Computed values

Crystal	Space group	Case	Method	Remark	Specific surface energy [J/m^2]
tetragonal K2PdH4(213)	I4/mmm, no. 139	-	r2SCAN+rVV10	-	0.28
KBaPt4	F-43m	(111) surface	r2SCAN+rVV10	-	1.21
trigonal Ni3As2S2(0001)	P-3m1, no. 164	no spin	r²SCAN	-	0.09
tetragonal thorium oxyselenide(001)	P4/nmm, no. 129	-	r²SCAN	-	0.36
orthorhombic Ba2InSbSe5(021)	Cmc21, no. 36	-	r2SCAN+rVV10	may be polar	0.62
tetragonal Pa3In(112)	I4/mmm, no. 139	-	r2SCAN+rVV10	-	1.59
BaPd	P63/mmc	(10-11) surface	GGA-PBE	-	0.59
braggite (PdPt3S4)	-	(111) slab	r2SCAN+rVV10	may be polar	1.40
perovskite-type Sc3InB(210)	-	-	r2SCAN+rVV10	-	1.72
hexagonal La3Mg3Ni2Ag(20-21)	P-62m, no. 189	no spin	r²SCAN	-	0.91
cubic ZrZn2Al(111)	Fm-3m, no. 225	-	GGA-PBE	-	0.50
TlHf3S6	P-62m	(0001) surface	r²SCAN	-	0.02
orthorhombic titanium disulfide(001)	Immm, no. 71	-	GGA-PBE	-	0.01
tetragonal CaNi2Ge2(103)	I4/mmm, no. 139	no spin	r²SCAN	-	1.04
cubic BaSrPdAg(110)	F-43m, no. 216	-	r2SCAN+rVV10	-	0.61
ZnAl3As4	P63mc	(0001) surface	r²SCAN	-	0.81
orthorhombic Sr2La7In3N3(010)	Cmmm, no. 65	another cut	GGA-PBE	-	0.76
hexagonal Li4Pt3(0001)	P6/mmm, no. 191	-	GGA-PBE	-	0.60
MgAu2	I4/mmm	(103) surface	r²SCAN	-	1.03
trigonal Ba3Ir2Ga(10-10)	P-31m, no. 162	-	r²SCAN	-	0.60
trigonal Th2N2Se(01-11)	P-3m1, no. 164	-	r2SCAN+rVV10	-	1.02
rhombohedral Tl2ZrB6O12(0001)	R-3, no. 148	-	r2SCAN+rVV10	-	0.29
CoSn-type RhPb(0001)	-	-	GGA-PBE	-	0.80
tetragonal Zn2SnS4(100)	I-42m, no. 121	-	r2SCAN+rVV10	-	0.58
D019 ZrNi3(10-10)	P63/mmc, no. 194	no spin	r²SCAN	-	2.29
hexagonal Nd2ZrC2Se(11-23)	P63/mmc, no. 194	-	r²SCAN	-	1.09
MnP-type PdGe	Pnma	(101) surface	r2SCAN+rVV10	-	1.45
triclinic RaSeS(11-2)	P-1, no. 2	-	r2SCAN+rVV10	-	0.32
NiAl12	I4/mmm	(107) surface, no spin	r²SCAN	-	1.12
trigonal CdI(10-12)	P-3m1, no. 164	-	r2SCAN+rVV10	perhaps lowered by a distortion	0.24
monoclinic AcThB2C2(100)	C2/m, no. 12	-	r²SCAN	-	1.37
rhombohedral V9Pt(01-15)	R-3m, no. 166	-	GGA-PBE	-	2.72